First-principles data

An O atom (bonded to 2 In and 1 Zn; 3.62 Å from the defect) at an O vacancy holding two H (charge +2; as one H on metal and a hydroxyl; the missing O was bonded to 2 In and 1 Zn; nearest metals In at 2.0 Å, In at 2.3 Å, Zn at 2.7 Å, Ga at 3.4 Å and Ga at 3.6 Å) in InGaZnO4 (amorphous) was studied in DFT (r2SCAN) (remark: such values missed their lab check; a learned potential made the glass; the structure isn't a minimum in HSE06), where its quadrupole coupling C_Q of ¹⁷O equals 5.57 MHz and its field-gradient asymmetry η equals 0.28.
Within LAK on r²SCAN geometries, an O atom (bonded to 3 In and 1 Ga; to 4 In and 1 Ga without the defect; 2.62 Å from the defect) at an O vacancy holding one H (charge +1; as H on metal; the missing O was bonded to 4 In; nearest metals In at 2.2 Å, In at 2.3 Å, In at 2.4 Å, In at 2.5 Å and In at 3.7 Å) in non-crystalline In-Ga oxide of metal composition In:Ga = 1:1 (remark: such values missed their lab check; a learned potential made the glass) is found to have a quadrupole coupling C_Q of ¹⁷O of 4.05 MHz.
An O atom (of a hydroxyl; neighbours Zn at 2.02 Å (which has 5 O), Zn at 2.03 Å (4 O), In at 2.45 Å (6 O); H at 0.973 Å; 0.97 Å from the defect) at interstitial H (charge +1; as a hydroxyl; nearest metals Zn at 2.4 Å, In at 2.5 Å, Zn at 2.5 Å, In at 2.6 Å and In at 2.6 Å) in amorphous multicomponent oxide with In, Ga and Zn cations in a mole ratio of 4:2:3 was studied in LAK on r²SCAN geometries (remark: such values missed their lab check; a learned potential made the glass), where its quadrupole coupling C_Q of ¹⁷O equals -6.68 MHz and its field-gradient asymmetry η equals 0.39.
An O atom (bonded to 4 Zn; 3.97 Å from the defect) at interstitial H (charge -1; as H on metal; nearest metals Ga at 1.6 Å, Zn at 2.4 Å, Ga at 3.0 Å, Ga at 3.2 Å and Zn at 3.3 Å) in non-crystalline Ga-Zn oxide of metal composition Ga:Zn = 1:1 was studied in DFT (r2SCAN) (remark: such values missed their lab check; a learned potential made the glass; usually not the lowest form at this charge), where its quadrupole coupling C_Q of ¹⁷O equals -2.73 MHz and its field-gradient asymmetry η equals 0.47.
An O atom (bonded to 2 In and 2 Zn; 3.00 Å from the defect) at interstitial H (charge -1; as a hydroxyl; nearest metals Zn at 2.1 Å, Zn at 2.3 Å, Ga at 2.3 Å, In at 2.7 Å and In at 3.0 Å) in amorphous In-Ga-Zn oxide (In:Ga:Zn = 2:1:1) was studied in HSE06 on r²SCAN geometries (remark: such values missed their lab check; a learned potential made the glass; it may ionize in a larger cell; metals trap two of the electrons, and in HSE06 such forms are almost never as stable as charge +1), where its quadrupole coupling C_Q of ¹⁷O equals -2.66 MHz.
An O atom (bonded to 2 In and 1 Zn; to 2 In and 2 Zn without the defect; 1.45 Å from the defect) at an O vacancy holding two H (charge +2; as one H on metal and a hydroxyl; the missing O was bonded to 1 In and 3 Zn; nearest metals Zn at 1.8 Å, In at 2.0 Å, Zn at 2.4 Å, Zn at 2.4 Å and In at 3.6 Å) in amorphous In-Ga-Zn oxide (In:Ga:Zn = 5:1:6) was studied in DFT (r2SCAN) (remark: such values missed their lab check; a learned potential made the glass; includes a lasting rearrangement of the glass), where its quadrupole coupling C_Q of ¹⁷O equals 2.73 MHz and its field-gradient asymmetry η equals 0.28.
Within HSE06 on r²SCAN geometries, an O atom (bonded to 2 In and 2 Ga; 3.43 Å from the defect) at interstitial H (charge -1; as a hydroxyl; nearest metals In at 2.6 Å, In at 2.7 Å, In at 2.8 Å, In at 2.9 Å and In at 3.1 Å) in non-crystalline In-Ga oxide of metal composition In:Ga = 3:1 (remark: such values missed their lab check; a learned potential made the glass; it may ionize in a larger cell; metals trap two of the electrons, and in HSE06 such forms are almost never as stable as charge +1) is found to have a quadrupole coupling C_Q of ¹⁷O of 3.01 MHz.
An O atom (bonded to 1 In, 1 Ga and 1 Zn; 3.08 Å from the defect) at interstitial H (charge -1; as H on metal; nearest metals In at 1.8 Å, Ga at 2.4 Å, Zn at 2.6 Å, Zn at 2.7 Å and Ga at 3.3 Å) in amorphous multicomponent oxide with In, Ga and Zn cations in a mole ratio of 1:1:4 was studied in HSE06 on r²SCAN geometries (remark: such values missed their lab check; a learned potential made the glass; usually not the lowest form at this charge; the sign means little, as η is near 1), where its quadrupole coupling C_Q of ¹⁷O equals -3.93 MHz.
An O atom (bonded to 2 Ga and 2 Zn; 3.29 Å from the defect) at interstitial H (charge -1; as a hydroxyl; nearest metals Zn at 2.5 Å, In at 2.6 Å, Ga at 2.6 Å, Zn at 2.6 Å and Zn at 2.7 Å) in amorphous In-Ga-Zn oxide (In:Ga:Zn = 2:1:2) was studied in DFT (r2SCAN) (remark: such values missed their lab check; a learned potential made the glass; it may ionize in a larger cell; metals trap two of the electrons, and in HSE06 such forms are almost never as stable as charge +1), where its quadrupole coupling C_Q of ¹⁷O equals 3.97 MHz and its field-gradient asymmetry η equals 0.67.
An O atom (bonded to 2 In and 2 Zn at 1.90 to 2.57 Å) in non-crystalline In-Zn oxide of metal composition In:Zn = 1:3 (defect-free, quenched sample 3) was studied in HSE06 on r²SCAN geometries (remark: such values missed their lab check; a learned potential made the glass), where its quadrupole coupling C_Q of ¹⁷O equals 2.22 MHz.
An O atom (bonded to 2 In and 2 Ga; 3.35 Å from the defect) at an O vacancy (charge +2; the missing O was bonded to 2 In and 2 Ga; nearest metals Ga at 2.2 Å, In at 2.3 Å, In at 2.5 Å, Ga at 2.8 Å and Zn at 3.3 Å) in amorphous In-Ga-Zn oxide (In:Ga:Zn = 4:1:1) was studied in HSE06 on r²SCAN geometries (remark: such values missed their lab check; a learned potential made the glass; includes a lasting rearrangement of the glass), where its quadrupole coupling C_Q of ¹⁷O equals 3.94 MHz.
An O atom (bonded to 2 In and 2 Zn; 3.77 Å from the defect) at an O vacancy holding one H (charge -1; as H on metal; the missing O was bonded to 2 Ga and 2 Zn; nearest metals Ga at 1.3 Å, Zn at 1.8 Å, Zn at 2.0 Å, Zn at 3.1 Å and Ga at 3.6 Å) in amorphous multicomponent oxide with In, Ga and Zn cations in a mole ratio of 1:3:6 was studied in HSE06 on r²SCAN geometries (remark: such values missed their lab check; a learned potential made the glass; metals trap two of the electrons, and in HSE06 such forms are almost never as stable as charge +1; includes a lasting rearrangement of the glass), where its quadrupole coupling C_Q of ¹⁷O equals 3.37 MHz.